Calculated properties

MnCoAl in I4mm, no. 107, double counting: fixed, kelvin: 600 by r2SCAN+DMFT at 600 K with a fixed double counting, paramagnetic -> paramagnet's gap by DMFT 0.0 eV, largest instantaneous local moment along one axis by DMFT 3.28 μB
FeCoB₂ in Pmc2₁, no. 26, double counting: fixed, kelvin: 600 by r2SCAN+DMFT at 600 K with a fixed double counting, paramagnetic -> paramagnet's gap by DMFT 0.0 eV